diffusion of Ag through the fcc Cu lattice by RPBE (remark: the same calculation in r2SCAN missed its lab check) -> Ea (diffusion, incl. any defect formation) 1.56 eV
bulk diffusion of N in Rh by RPBE (remark: the same calculation in r2SCAN missed its lab check) -> Ea (diffusion, incl. any defect formation) 1.13 eV